Calculated properties

formula, symmetry, theory, reflectance (450 nm) [%], reflectance (550 nm) [%], reflectance (633 nm) [%], reflectance (650 nm) [%]
Mg2Pd3Au2, C2/m, DFT-r2SCAN, 53, 54, 57, 58
V2WRu5, Pbam, DFT-r2SCAN, 66, 66, 64, 64
TiSnS4, C2/m, r2SCAN+rVV10, 26, 35, 35, 34
Ca4IrPt, C2/c, DFT-r2SCAN, 38, 49, 50, 50
La3AuN, Cmcm, r2SCAN+rVV10, 37, 49, 52, 52
Zr4NS5, C2/m, DFT-r2SCAN, 36, 42, 51, 50
Ca2Pd4SnGe3, P-4m2, DFT-r2SCAN, 47, 67, 71, 71
CoPtAl2, P4/mmm, DFT-r2SCAN, 40, 39, 42, 43
Sr3Pt2Sn7, Cmmm, DFT-r2SCAN, 45, 54, 59, 60
NbV4W3, Pmmm, DFT-r2SCAN, 55, 57, 56, 55
Y5MgRu4, P4/mmm, DFT-r2SCAN, 42, 46, 53, 55
Sr2La4P3O2, I4/mmm, r2SCAN+rVV10, 31, 23, 23, 23
Y3PdGe3, C2/m, DFT-r2SCAN, 44, 44, 43, 43
Ni3Sn-type lanthanum trialuminide, P63/mmc, DFT-r2SCAN, 61, 63, 62, 62
La2PdPt3Ga2, P3m1, DFT-r2SCAN, 44, 41, 50, 53
Y2Rh2Cu, Immm, DFT-r2SCAN, 51, 49, 49, 49
tin ditelluride, Pbca, r2SCAN+rVV10, 43, 39, 41, 41
Sr2Cu2Zn15, R-3m, DFT-r2SCAN, 67, 68, 68, 69
La12Ni6Ag, Im-3, DFT-r2SCAN, 52, 58, 62, 63
WCo2Ni, I4/mmm, DFT-r2SCAN, 62, 58, 55, 55
BaOsO3, Pm-3m, DFT-r2SCAN, 11, 23, 29, 29
Sc2RhGa2, P4/mbm, DFT-r2SCAN, 47, 50, 51, 52
MgGaGe, R-3m, DFT-r2SCAN, 66, 60, 56, 56
Pd3Pt4In, C2/m, DFT-r2SCAN, 63, 69, 72, 72